First-principles data

With HISS, we obtain for oxygen vacancy (V_O) close to the interface between amorphous ZrO₂ and amorphous Al₂O₃ (3-coordinated site (all Zr) in amorphous ZrO₂, 3.2 Å away from interface 1) (remark: one site in one model; a metastable level in HSE06; the glass itself may hold the carrier; the same calculation in HSE06 missed its lab check) a (+1/0) charge transition level above the VBM of amorphous ZrO₂ of 5.00 eV.

With HSE06-D3(BJ)//r2SCAN+rVV10, we obtain for the reaction Cu(PEt3)* + PEt3(g) → Cu(PEt3)2* at a top Cu atom (originally bonded to 3 Cl) on CuCl(110) (1.60 nm² cell) (remark: not checked against measurements; the whole slab distorted, so it may not be the real surface) a reaction energy of the ligand's uptake of -1.40 eV.

Calculations on Mn on Ge's site in diamond-cubic Ge (space group Fd-3m) (at the measured lattice, charge -2, spin 5/2, about Td symmetry, nucleus: Ge with 3 Ge at 2.43 to 2.44 Å and 1 Mn at 2.46 Å, 2.46 Å from the atom with the most spin, mean of 4 alike) with PBEsol on HSE06 geometries (remark: the isotropic part lacks core polarization) yield a ⁷³Ge Fermi contact hyperfine interaction of 2.38 MHz and a ⁷³Ge anisotropic hf coupling A_aniso (A∥ = A_iso + 2A_aniso) of 0.04 MHz.

Calculations on a Cr_In center in cubic indium oxide (charge +2, spin 1/2, on the In site with 6 O at a mean 2.19 Å, about C2 symmetry, nucleus: O with 1 Cr at 1.73 Å and 2 In at 2.38 to 2.49 Å, 1.73 Å from the atom with the most spin, mean of 2 alike) with HSE yield an isotropic hyperfine parameter a for ¹⁷O of 7.71 MHz, an anisotropic part b of the ¹⁷O hyperfine interaction (A∥ = a_iso + 2b) of -8.25 MHz, an e²qQ/h for ¹⁷O of -3.34 MHz, an electric field gradient asymmetry parameter of 0.74, a spin-up minus spin-down electron count in the atom's Voronoi cell of -0.093 electrons and a s-projected spin magnetization within the atom's PAW sphere of -0.002 electrons.

With r2SCAN+rVV10, we obtain for ZnO in the flat-layer P6_3/mmc-type hexagonal structure (planarity imposed), cation sites 4.17% occupied by Y and 2.08% vacant for charge neutrality (cell and ions relaxed to zero stress, single Zn₄₅Y₂O₄₈ SQS cell) a CN_eff(Zn) of 4.4, a mean bond length at Zn sites of 2.026 Å, a CN_eff(Y) of 4.6, a mean bond length at Y sites of 2.211 Å, a CN_eff(O) of 4.3 and a mean bond length at O sites of 2.031 Å.

Calculations on the reaction Ir(C2H4)2(acac)* → Ir(C2H4)2* + acac* on Ir(211) precovered with 2.2 Si per nm² (1.82 nm² cell, acac: acetylacetonate) with harmonic transition-state theory on optB88-vdW//rev-vdW-DF2 (remark: the same calculation in rev-vdW-DF2 missed its lab check on clean surfaces' barriers; an adsorbed state may be short-lived; may be too fast, as any rise to the separated fragments isn't counted) yield a log10(k_1/s⁻¹), forward step, T = 200 °C of 7.6, a log10(k_1/s⁻¹), forward step, T = 300 °C of 8.6 and a log10(k_1/s⁻¹), forward step, T = 400 °C of 9.3.

Calculations on the NH₃* + O* → NH₂* + OH* step on the (001) facet of the η2 phase of CuAl with Al/Cu termination, Miller indices referred to axes b < c < a with harmonic transition-state theory on r2SCAN+rVV10//rev-vdW-DF2 (remark: the same calculation in rev-vdW-DF2 missed its lab check on barriers) yield a log10 k_b (s⁻¹ per site, unit coverages) at 300 °C of 11.0.

Calculations on the band of the symmetric C-H stretch of CH3 bonded to C (one mode per cell) at the reacting site after the step O-H* + Hf(MeCp)2Me(OMe) → O-Hf(MeCp)Me(OMe)* + MeCpH on α-cristobalite SiO2(101) with 4.9 single silanols per nm² (1.6 nm² cell) with rev-vdW-DF2 (remark: not checked against measurements; the product may have lower forms) yield an IR band intensity per simulation cell (electric field along the surface normal) of 18 km/mol.

With HSE, we obtain for a C dangling bond back-bonded to three Si atoms near the Al₂O₃/4H-SiC(0001) interface (0.9 Å into the 4H-SiC from interface 2, the C face, (000-1), of 4H-SiC against Al2O3, total charge 0, reaction: C-H + H′2 → C-H′ + HH′) (remark: one path at one site in one model; this method missed its lab check) an initial-state energy relative to the isolated neutral passivated site and gas-phase H₂ of 0.54 eV and an energy of the final configuration relative to an isolated uncharged passivated centre and one H₂ molecule in vacuum of 0.53 eV.

Calculations on the band of the antisymmetric deformation of CH3 bonded to N (the lower in wavenumber of 2 such; 2 modes per cell) at the reacting site after the step Si-H* + Hf(NEtMe)4 → Si-Hf(NEtMe)3* + HNEtMe on H-saturated Si₀.₅Ge₀.₅(100)-(2×1) with one H per dimerized surface atom (A_cell = 1.2 nm²) with GGA-PBEsol (remark: not checked against measurements; one random arrangement of the alloy; the product may have lower forms) yield an IR band intensity per simulation cell (electric field along the surface normal) of 2.8 km/mol.

Calculations on a Cl_Se-In_Zn pair in zinc-blende ZnSe (space group F4̄3m) (charge 0, atom: Cl with 3 Zn at 2.37 to 3.02 Å and 1 In at 2.94 Å, part of the defect) with r2SCAN ΔSCF (remark: such values missed their lab check, which had only other elements) yield a Cl 2p BE shift referenced to the chlorine-on-selenium defect with charge +1 of -1.17 eV, an initial-state component of the Cl 2p XPS chemical shift, referenced to chlorine substituting for selenium in the +1 charge state of -1.23 eV and a final-state component of the Cl 2p CLS (vs. Cl_Se with q = +1) of 0.06 eV.

Calculations on an O atom (bonded to 2 In and 1 Ga; 2.95 Å from the defect) at an O vacancy holding one H (charge +1; as H on metal; the missing O was bonded to 3 Ga; nearest metals Ga at 1.7 Å, Ga at 2.0 Å, Ga at 2.3 Å, Ga at 3.3 Å and In at 3.5 Å) in amorphous InGaO_x (In/Ga = 1/1) with HSE06 on r2SCAN geometries (remark: such values missed their lab check; a learned potential made the glass) yield a nuclear quadrupole coupling constant C_Q of ¹⁷O of 6.90 MHz.